DFT results

With HSE06+SOC, we obtain for an In0.6875Al0.3125As0.3125P0.6875/In0.5Ga0.5As0.9375P0.0625 heterostructure, coherently strained to (110)-oriented InP a ΔEc (In0.5Ga0.5As0.9375P0.0625 relative to In0.6875Al0.3125As0.3125P0.6875) of -0.471 eV, a ΔEv (In0.6875Al0.3125As0.3125P0.6875 relative to In0.5Ga0.5As0.9375P0.0625) of -0.380 eV, a calculated band gap Eg of In0.6875Al0.3125As0.3125P0.6875 of 1.534 eV and a calculated band gap Eg of In0.5Ga0.5As0.9375P0.0625 of 0.683 eV.
With HSE06+SOC, we obtain for a Mg0.1875Zn0.8125Se/Zn0.1875Mg0.8125S0.75Se0.25 heterostructure, coherently strained to (001)-oriented GaAs a ΔEc (Zn0.1875Mg0.8125S0.75Se0.25 relative to Mg0.1875Zn0.8125Se) of 0.315 eV, a ΔEv (Mg0.1875Zn0.8125Se relative to Zn0.1875Mg0.8125S0.75Se0.25) of 0.989 eV, a calculated band gap Eg of Mg0.1875Zn0.8125Se of 2.490 eV and a calculated band gap Eg of Zn0.1875Mg0.8125S0.75Se0.25 of 3.794 eV.
With a dielectric-dependent hybrid+SOC, we obtain for a sodium niobate/LaSc0.75Al0.25O3 heterostructure, coherently strained to (001)-oriented NaNbO3 (remark: this method failed a lab check: barrier for electrons) a ΔEc (LaSc0.75Al0.25O3 relative to NaNbO3) of 2.949 eV.
Calculations on In0.625Ga0.375As0.6875P0.3125/In0.9375Al0.0625P on InP(110) with HSE06+SOC yield a ΔEc (In0.9375Al0.0625P relative to In0.625Ga0.375As0.6875P0.3125) of 0.282 eV, a ΔEv (In0.625Ga0.375As0.6875P0.3125 relative to In0.9375Al0.0625P) of 0.384 eV, a calculated band gap Eg of In0.625Ga0.375As0.6875P0.3125 of 0.802 eV and a calculated band gap Eg of In0.9375Al0.0625P of 1.468 eV.